Calculated properties

| Formula | Symmetry | System | Theory | Remark | Result |
|---|---|---|---|---|---|
| Ir(CH₂CHCH₂)₃* dissociation to Ir(CH₂CHCH₂)₂(CH₂CCH₂)* + H* on O/Ir(111) with 7.4 O atoms/nm² | - | simulation cell of 1.61 nm² in the surface plane | rev-vdW-DF2 | this method missed its lab check on clean surfaces' barriers; the barrier may be far too high, as the path may not begin at the reactant's lowest pose; it binds differently on the clean surface | ETS(covered) − ETS(clean), both relative to the gas phase 0.48 eV |
| non-crystalline GaF₃ | - | reaction Ga(C2H5)2* + F* + C2H6(g) → Ga(C2H5)3* + HF(g) at a top Ga atom (originally bonded to 5 F), lateral cell area of 1.39 nm² | HSE06-D3(BJ)//r2SCAN+rVV10 | not checked against measurements; a state may be metastable; one site of one small amorphous model | ligand-uptake reaction energy 1.49 eV |
| a single V adatom on bare TiN(100) | - | - | transition-state theory on RPBE with r2SCAN+rVV10's prefactor | the same calculation in r2SCAN+rVV10 missed its lab check on barriers; the program warned about an electronic state | surface-diffusion hop rate per path, lowest-barrier direction, 25 °C 240000 s⁻¹; surface-diffusion hop rate per path, lowest-barrier direction, 100 °C 5.5e+06 s⁻¹; surface-diffusion hop rate per path, lowest-barrier direction, 250 °C 1.9e+08 s⁻¹; surface-diffusion hop rate per path, lowest-barrier direction, 400 °C 1.3e+09 s⁻¹ |
| β-Si3N4(0001) with 6.0 F and 6.0 NH per nm² | - | etch step (*N)SiF3 + HF(g) + H2O(g) → *NH + H2O(g) + SiF4(g) (HF breaking the last Si-N back bond, with H2O as the proton's relay; once the site has reacted with 2 HF), 1.50 nm² cell | r2SCAN+rVV10 | one edge is a state of the slab's back | slab valence band maximum (VBM) including surface states, relative to vacuum, before reaction -6.38 eV; pre-reaction lowest unoccupied energy level of the slab with respect to vacuum -1.76 eV; highest occupied orbital energy ε_HOMO of the slab relative to E_vac (post-step, any volatile product removed) -6.07 eV; E_LUMO − E_vac of the slab (after the step, any gaseous product desorbed) -1.47 eV |
| a-InGaZnO (In:Ga:Zn = 1:4:1) | - | Zn atom (bonded to 4 O; 2.84 Å from the defect) at interstitial H (charge -1; as H on metal; nearest metals In at 1.7 Å, Ga at 2.6 Å, In at 2.7 Å, Ga at 2.8 Å and Zn at 2.8 Å) | r2SCAN | such values missed their lab check; a learned potential made the glass; usually not the lowest form at this charge | ⁶⁷Zn quadrupole coupling C_Q (eQV_zz/h) 14.7 MHz; electric field gradient asymmetry parameter 0.27 |
| α-quartz SiO2 | P3221 | Sn on Si's site next to a vacancy of Si, net spin 0 μB at charge -2 and 1 μB at charge -3 | DD-r2SCAN | the same atoms are lower as another defect; a lower electronic state was found; it has rearranged away from the named sites; one charge is never the lowest (negative U); an unsure charge correction; such values missed their lab check | reorganisation energy λ for q = -2, starting at the q = -3 equilibrium geometry 6.89 eV |
| gaseous SnH3(hmds) | - | name: (bis(trimethylsilyl)amido)trihydridotin | ωB97M-V without VV10//ωB97X-D3(BJ) | - | permanent dipole moment (PDM) 0.11 D |
| aqueous ligand substitution [B(H₂PO₄)(OH)₂(H₂O)] + H₃PO₄ → [B(H₂PO₄)₂(OH)(H₂O)] + H₂O | - | ligand, in any protonation state: phosphate | PBE0-D3(BJ)/SMD//B3LYP-D4 with 12 explicit outer waters | not checked against measurements, and ωB97M-V/SMD's mean absolute error on binding constants is 2.5 log units | log K value for the reaction at 25 °C -0.8 |
| monoclinic zirconium dioxide | P2₁/c | aluminum–aluminum defect pair (Al_Zr–Al_Zr), charge -1, spin 1/2, about C1 symmetry, nucleus: O with 1 Al at 1.96 Å and 2 Zr at 2.02 to 2.04 Å, 2.54 Å from the atom with the most spin | HSE06 | this charge is never the stable one | smallest-magnitude principal value of the ¹⁷O hyperfine tensor -0.42 MHz; intermediate-magnitude principal value of the ¹⁷O hyperfine tensor -0.54 MHz; largest-magnitude principal value of the ¹⁷O hyperfine tensor -18.0 MHz; core-polarization contribution to the ¹⁷O isotropic hyperfine coupling constant 4.63 MHz |
| Cu (copper) | Fm-3m | brittle cleavage along a (100) sheet of Mg solutes occupying Cu lattice sites, 3.92 Mg atoms/nm² (1 per 4 primitive surface cells), charge-neutral supercell, cleaved between atomic layers 1.79 Å apart | PBEsol on rescaled r2SCAN geometries | not checked against measurements | change in work of separation per Mg solute atom vs. the undoped crystal, without surface relaxation -0.46 eV; rigid-block cohesive strength estimated at the separation of maximum traction in r2SCAN 22.2 GPa; estimated change in peak cohesive stress (σ_max − σ_max,pure)/σ_max,pure at the r2SCAN peak-traction opening -11.2 % |
| rhombohedral BTO | - | indium replacing titanium (In_Ti) | r2SCAN | - | Q_Bader(In), q = +1 1.97 e; Q_Bader(In), q = -1 1.97 e |
| zinc-blende ZnSe | F-43m | Li on Zn's site next to a vacancy of Se, in its lowest form at each charge | HSE06 | not checked against measurements | thermodynamic transition level ε(+1/-1) relative to the valence band maximum at a hydrostatic volumetric strain of -1.5% 1.725 eV; thermodynamic transition level ε(+1/-1) relative to the valence band maximum at a hydrostatic volumetric strain of +1.5% 1.935 eV; ε(+1/-1) − E_VBM at -2% (001) biaxial strain, lowest-energy orientation 1.623 eV; ε(+1/-1) − E_VBM at +2% (001) biaxial strain, lowest-energy orientation 1.837 eV; ε(+1/-1) − E_VBM for the lowest-energy orientation under [110] uniaxial stress at -1% strain 1.741 eV; ε(+1/-1) − E_VBM for the lowest-energy orientation under [110] uniaxial stress at +1% strain 1.837 eV |